At the DFT (r2SCAN) level, SrPtRuO6 [P312] shows an rms displacement of Sr along c at 298 K of 0.082 Å, a u$_{rms}$ of Sr perpendicular to c at 298 K of 0.098 Å, an rms displacement of Pt along c at 298 K of 0.081 Å, a u$_{rms}$ of Pt perpendicular to c at 298 K of 0.066 Å, an rms displacement of Ru along c at 298 K of 0.085 Å and a u$_{rms}$ of Ru perpendicular to c at 298 K of 0.069 Å.

At the r²SCAN+rVV10 with HSE06 band edges level, Bi2Te3 on MoSSe (remark: this method failed a lab check: barrier for holes) shows an E$_{v}$(MoSSe) - E$_{v}$(Bi$_{2}$Te$_{3}$) of -0.015 eV.

At the DFT (r2SCAN) level, Ag2RhV2Se6 [P-1] shows an EFG V$_{zz}$ (Ag) of -18.3 ×10²¹ V/m², an EFG V$_{zz}$ (Rh) of -7.45 ×10²¹ V/m², an EFG V$_{zz}$ (V) of 3.42 ×10²¹ V/m² and an EFG asymmetry parameter η at the V site of 0.29.

According to r²SCAN + SOC, GaSe (gallium(II) selenide) [P$\bar{6}$m2] has an a-axis electrical conductivity per relaxation time σ/τ of the undoped material at 600 K of 3.7e-06 ×10¹⁸ per Ω m s and a σ$_{cc}$/τ at zero doping and T = 600 K of 7.7e-06 ×10¹⁸ per Ω m s.

At the GW (G0W0 from r²SCAN) level, Ag2Ga2Te3Se [C2] shows a calculated min. direct gap of 1.43 eV, a calculated E$_{g}$ (with SOC) of 1.30 eV and a calculated SOC-corrected minimum direct gap of 1.30 eV.

According to r²SCAN+U, Fe(SO$_{4}$)F (iron(III) sulfate fluoride) [C2/c] (temp. 600 K) has a v$_{median}$ of heat carriers along the axis of largest κ of 2.7 km/s and a median relaxation time of heat-carrying phonons along the highest-κ direction of 2.3 ps.

At the DFT (r2SCAN) level, Li$_{6}$OsN$_{4}$ [P4$_{2}$/nmc] shows an EFG V$_{zz}$ (Os) of 28.6 ×10²¹ V/m², an EFG asymmetry parameter η at the Os site of 0.00, an unsigned quadrupole coupling constant (QCC) of Os of 594 MHz and a highest Os NQR frequency of 297 MHz.

According to r²SCAN+rVV10, SrY$_{6}$OsBr$_{12}$ [R$\bar{3}$] has an EFG V$_{zz}$ (Os) of 23.1 ×10²¹ V/m², an EFG asymmetry parameter η at the Os site of 0.00, an unsigned quadrupole coupling constant (QCC) of Os of 481 MHz and a highest Os NQR frequency of 240 MHz.

According to r²SCAN+rVV10 and r²SCAN, Cd2Sn2SbP3 [C2] has a hole polaron effective mass of 0.28 m₀.

According to DFT (r2SCAN), Sr$_{2}$Ir$_{2}$Ga$_{3}$ [C2/m] has an EFG V$_{zz}$ (Ir) of -27.5 ×10²¹ V/m² and an EFG asymmetry parameter η at the Ir site of 0.69.

At the r²SCAN + SOC level, CrMn2Ir5 [Pbam] shows a magnetocrystalline anisotropy coefficient of 0.31 MJ/m³ and a magnetic anisotropy energy (MAE) of 0.071 meV per magnetic atom.

According to r²SCAN+rVV10, Ba$_{2}$RhGe [R3m] has a ρλ figure of merit along the worst transport axis of 157 ×10⁻¹⁶ Ω m².

According to r²SCAN + SOC, VFe$_{2}$Zn [P4/mmm] has a magnetocrystalline anisotropy coefficient of -1.27 MJ/m³ and a magnetic anisotropy energy (MAE) of -0.13 meV per magnetic atom.

According to DFT (r2SCAN), SbO$_{2}$F [Cc] has an rms displacement u$_{rms}$ of F along [100] at T = 298 K of 0.088 Å, a root-mean-square displacement of fluorine atoms along b at 298 K of 0.087 Å and an rms displacement of F along c at 298 K of 0.094 Å.

At the r²SCAN + SOC level, NbMnB$_{3}$ [Cmcm] shows a Mn orbital magnetic moment (spin quantization axis along c) of 0.019 μ_B and a m$_{orb}$(Mn) for M ∥ a of 0.022 μ_B.

According to DFT (r2SCAN), CaCu3Rh4O12 [Im-3] has a Curie temperature (Tc) of 56 K, a spin-wave stiffness constant D of 584 meV Å² and a micromagnetic exchange constant of 1.2 pJ/m.